Simulation summary

We ran the study of a defect (r2SCAN, against HSE06's band edges) on Cr_Al in monoclinic AlNbO4 and found that its defect formation energy (DFE) with EF at the center of the band gap, under defect-favoring growth conditions is 0.14 eV.